Calculated properties

| Crystal | System | Theory | Remark | T_max of the ALD window (temperature scan from 50 to 400 °C) [°C] |
|---|---|---|---|---|
| Ru(CH2CHCHCH2)(PhEt)/purge/NH3/purge sequence for thermal Ru ALD on Ru(10-15) | doses: 10 Pa for 2 s then 100 Pa for 10 s, with 5 s purges, PhEt: ethylbenzene | a mean-field microkinetic model on RPBE//rev-vdW-DF2 (worse than guessing on published processes) | this model missed its lab check; every site acts as a step edge in the model; the precursor already loosens a ligand as it lands; the model has no sink for the precursor's carbon, so any that stays limits growth; no sign that the precursor is stable | 375 |
| thermal ALD growth of Rh on the Rh(211) surface by alternating pulses of (η5-C5H5)Rh(C2H4)2 and O3 | doses: 10 Pa for 2 s then 100 Pa for 10 s, with 5 s purges | a mean-field microkinetic model on rev-vdW-DF2 (worse than guessing on published processes) | this model missed its lab check; every site acts as a step edge in the model; the precursor already loosens a ligand as it lands; the model has no sink for the precursor's carbon, so any that stays limits growth; no sign that the precursor is stable; saturation is unsure, as dense layers rebuild the surface; the precursor may go on decomposing, so the real window may end far lower; the film may be impure | 400 |